Within PET-MAD-S 1.6+D3(BJ) (machine-learned potential), neutral scandium on the magnesium site (Sc(Mg)) in spinel MgSc2S4 (28-atom cell, μi = μi(pure element)) is found to have a defect formation enthalpy ΔHf of -0.90 eV.
Neutral aluminum on the gallium site (Al(Ga)) (site 1 of 2) in trigonal ordered Ga0.5Al0.5N (P3m1, trigonal) (32-atom cell, μi = μi(pure element)) was studied in PBE, where its defect formation enthalpy ΔHf equals -1.91 eV.
A neutral missing oxygen atom (v(O)) (site 3 of 3) in monoclinic TiSi3O8 (C2/m, monoclinic) (36-atom cell, μi = μi(pure element)) was studied in SevenNet-0 (machine-learned potential), where its defect formation enthalpy ΔHf equals 5.24 eV.
Within MACE-MPA-0 (machine-learned potential), the neutral nitrogen interstitial (N(i)) in monoclinic La2Pt3AuSi4 (C2, monoclinic) (30-atom cell, μi = μi(pure element)) is found to have a defect formation enthalpy ΔHf of 0.23 eV.
Within rVV10, a neutral missing tellurium atom (v(Te)) (site 3 of 4) in orthorhombic ordered W0.25Mo0.75Te2 (Pmm2, orthorhombic) (24-atom cell, μi = μi(pure element)) is found to have a defect formation enthalpy ΔHf of 2.72 eV.
Within LDA, the neutral hydrogen interstitial (H(i)) in tetragonal Ta2Si (I4/mcm, tetragonal) (in the silicon-rich limit, using a cell of 24 atoms) is found to have a defect formation enthalpy ΔHf of -0.48 eV.
Within r²SCAN, neutral mercury on the magnesium site (Hg(Mg)) (8-fold site) in hexagonal ordered Mg0.625Hg0.375 (P6_3/mcm, hexagonal) (in the mercury-rich limit, using a cell of 32 atoms) is found to have a defect formation enthalpy ΔHf of 0.14 eV.
Within PBEsol, the neutral fluorine interstitial (F(i)) in rhombohedral InVC2 (R3m, rhombohedral) (28-atom cell, μi = μi(pure element)) is found to have a defect formation enthalpy ΔHf of -0.61 eV.